Simulation summary

SiC (space group P3m1) | PBE (remark: doubtful: it includes the strain energy of another functional's geometry) | ΔE (vs. P63mc phase) 0.95 meV per atom
SnS2 (space group Fd-3m) | LDA (remark: doubtful: it includes the strain energy of another functional's geometry) | ΔE (vs. P63mc phase) 5.49 meV per atom
zinc-blende SiGe (space group F-43m) | rVV10 (remark: doubtful: it includes the strain energy of another functional's geometry) | ΔE (vs. P63mc phase) -13.34 meV per atom
zinc blende CHf | r²SCAN (remark: doubtful: it includes the strain energy of another functional's geometry) | ΔE (vs. P63mc phase) 94.68 meV per atom
zinc-blende GeC (space group F-43m) | LDA (remark: doubtful: it includes the strain energy of another functional's geometry) | ΔE (vs. P63mc phase) 0.24 meV per atom
15R-SZn (space group R3m) | PET-MAD-S 1.6 (machine-learned potential) | ΔE (vs. P63mc phase) 0.18 meV per atom
Zn2SSe (space group P-4m2) | PBE | ΔE (vs. P63mc phase) -4.26 meV per atom
CdS (space group P63/mmc) | PET-MAD-S 1.6 (machine-learned potential) | ΔE (vs. P63mc phase) 113.4 meV per atom
MgS (space group R3m) | PBE (remark: doubtful: it includes the strain energy of another functional's geometry) | ΔE (vs. P63mc phase) -1.27 meV per atom
CSn (space group P-6m2) | MACE-MPA-0 (machine-learned potential) | ΔE (vs. P63mc phase) 803.9 meV per atom
WC-type MoN | optB88-vdW (remark: doubtful: it includes the strain energy of another functional's geometry) | ΔE (vs. P63mc phase) 97.58 meV per atom